First-principles data

Crystal  Space group  System  Functional  Result
AgCo2O4  Pmmn  -  r2SCAN+U  net spin moment 0.0 μB/atom
Mo2SiO5  C2/m  -  DFT-r2SCAN  ΔHf -2.2 eV atom⁻¹
Sn2SiO6  Pnnm  -  r2SCAN+rVV10  density 6.34 g cm⁻³; E_coh 5.38 eV atom⁻¹
InSbO4  P-421m  no spin  DFT-r2SCAN  ΔHf -1.7 eV atom⁻¹